[MACE-MPA-0 (machine-learned potential)] tetragonal SnSi2Ge3 [I-4m2], strained +1.2% in shear between [100] and [001]: strain energy = 0.362 meV/atom, shear stress component = 0.405 GPa
[PET-OMat-S (machine-learned potential)] SrMn2As2 [P-3m1], +1% biaxial strain in the (0001) plane (remark: not the ground state): strain energy = 0.876 meV/atom, half-trace of the in-plane stress tensor (compression negative) = 0.670 GPa
[DFT-PBE] rhombohedral hafnium zirconium niobium nitride (Hf2ZrNb2N5) [R-3m], biaxially strained by +2% in the (0001) plane, cell otherwise fixed (remark: doubtful): strain energy = 16.82 meV/atom
[DFT-PBE] Co4GeSi3 [R3], +1% uniaxial strain along [11-20]: strain energy = 0.848 meV/atom, uniaxial stress (tension positive) = 2.602 GPa
[DFT-PBEsol] trigonal yttrium lutetium oxide (YLuO3) [P-3m1], biaxially strained by +1% in the (0001) plane, cell otherwise fixed (remark: doubtful): strain energy = 3.038 meV/atom
[optB88-vdW] Ga2NP [P-4m2], -3.6% uniaxial strain along [100]: strain energy = 12.47 meV/atom, uniaxial stress (tension positive) = -7.051 GPa
[Tersoff (force field)] cubic Si7C [P-43m], +2% strain applied along the [001] axis: strain energy = 2.578 meV/atom, uniaxial stress (tension positive) = 2.471 GPa
[PET-OMAD-S (machine-learned potential)] chalcopyrite magnesium silicon phosphide, -1.5% (001) biaxial strain: strain energy = 1.921 meV/atom, half-trace of the in-plane stress tensor (compression negative) = -1.008 GPa
[PET-MAD-S 1.6 (machine-learned potential)] cubic strontium titanate [Pm-3m], -4.5% (111) biaxial strain: strain energy = 60.06 meV/atom, half-trace of the in-plane stress tensor (compression negative) = -19.11 GPa
[PET-OMat-S (machine-learned potential)] monoclinic indium aluminum gallium oxide (In2AlGaO6) [Cm], biaxially strained by +4.5% in the (100) plane, cell otherwise fixed: strain energy = 39.16 meV/atom, half-trace of the in-plane stress tensor (compression negative) = 10.38 GPa
[PET-OMAD-S+D3(BJ) (machine-learned potential)] BaSrTi2O6 [I4mm], +2% uniaxial strain along [100] (remark: doubtful): strain energy = 4.061 meV/atom, uniaxial stress (tension positive) = 5.522 GPa
[PET-OMAD-S (machine-learned potential)] monoclinic hafnium titanium silicide (HfTiSi2) [P2_1/m], -2.4% strain applied along the [100] axis: strain energy = 7.902 meV/atom, uniaxial stress (tension positive) = -6.868 GPa
[DFT-PBE] monoclinic hafnium tungsten oxide (HfWO5) [Pm], +0.75% strain applied along the [100] axis: strain energy = 0.272 meV/atom, uniaxial stress (tension positive) = 0.987 GPa
[DFT-PBEsol] monoclinic Pt-Pd-Au compound PtPdAu2 [P2/m], -1.5% strain applied along the [100] axis: strain energy = 1.911 meV/atom, uniaxial stress (tension positive) = -2.715 GPa
[MACE-MPA-0 (machine-learned potential)] rhombohedral sodium bismuth sulfide (NaBiS2) [R-3m], +1.5% (0001) biaxial strain: strain energy = 3.058 meV/atom, half-trace of the in-plane stress tensor (compression negative) = 1.308 GPa
[optB88-vdW] orthorhombic Mo2STe3 [Imm2], +0.5% (010) biaxial strain: strain energy = 0.635 meV/atom, half-trace of the in-plane stress tensor (compression negative) = 0.795 GPa
[MS2] CdHgSSe [Pmm2], +2.4% biaxial strain in the (001) plane: strain energy = 3.698 meV/atom, half-trace of the in-plane stress tensor (compression negative) = 0.894 GPa
[GFN1-xTB (tight binding)] trigonal gallium aluminum nitride (Ga5AlN6) [P3m1], +2.4% (0001) biaxial strain: strain energy = 9.373 meV/atom, half-trace of the in-plane stress tensor (compression negative) = 4.639 GPa
[CHGNet 0.3.0 (machine-learned potential)] Rb4PdPtC4 [C2/m], +1.5% shear strain between [010] and [100]: strain energy = 0.120 meV/atom, shear stress component = 0.097 GPa
[PET-OMAD-S+D3(BJ) (machine-learned potential)] Janus SnSSe [P3m1], +1% biaxial strain in the (0001) plane: strain energy = 1.461 meV/atom, half-trace of the in-plane stress tensor (compression negative) = 1.059 GPa
[MACE-MPA-0 (machine-learned potential)] tetragonal vanadium monoxide (VO) [I4/mmm], strained +5.4% in shear between [110] and [001]: strain energy = 5.543 meV/atom, shear stress component = 3.184 GPa
[DFT-PBE] monoclinic Ge2BiSbTeSe4 [Cm], -1.2% (100) biaxial strain (remark: doubtful): strain energy = 2.130 meV/atom
[DFT-r2SCAN] IrSb3 [Im-3], -2.4% uniaxial strain along [111]: strain energy = 7.041 meV/atom, uniaxial stress (tension positive) = -3.674 GPa
[rVV10] monoclinic tungsten chromium oxide (WCr3O12) [Pm], -1.5% (001) biaxial strain: strain energy = 1.270 meV/atom, half-trace of the in-plane stress tensor (compression negative) = -1.103 GPa
[PBE+D3(BJ)] ZrMoS4 [P-6m2], +1.5% uniaxial strain along [11-20], other dimensions held: strain energy = 1.955 meV/atom, uniaxial stress (tension positive) = 2.343 GPa
[PET-OMat-S (machine-learned potential)] rhombohedral GaAlAsSb [R3m], -2% strain applied along the [0001] axis: strain energy = 3.353 meV/atom, uniaxial stress (tension positive) = -2.040 GPa
[revPBE] molybdenum diselenide (MoSe2), 2D form, biaxial strain ε∥ = +2%: strain energy = 9.523 meV/atom, average in-plane stress σ2D (+ tensile, − compressive) = 2.401 N/m
[Stillinger-Weber (force field)] tetragonal Hg5S4Te [I-4m2], +3% (100) biaxial strain: strain energy = 12.17 meV/atom, half-trace of the in-plane stress tensor (compression negative) = 2.403 GPa
[PBE+D3(BJ)] rock-salt calcium selenide [Fm-3m], strained +1.12% in shear between [001] and [110]: strain energy = 0.267 meV/atom, shear stress component = 0.303 GPa
[PET-OMat-S (machine-learned potential)] rhombohedral gallium aluminum antimonide (Ga3AlSb4) [R3m], -1% strain applied along the [0001] axis: strain energy = 0.847 meV/atom, uniaxial stress (tension positive) = -0.891 GPa
[EAM (force field)] orthorhombic Ti-W compound TiW [Cmmm], biaxially strained by -3% in the (001) plane, cell otherwise fixed: strain energy = 45.14 meV/atom, half-trace of the in-plane stress tensor (compression negative) = -15.47 GPa
[DFT-PBEsol] HfOsSi [P-62m], +2.4% uniaxial strain along [11-20], other dimensions held: strain energy = 10.97 meV/atom, uniaxial stress (tension positive) = 9.236 GPa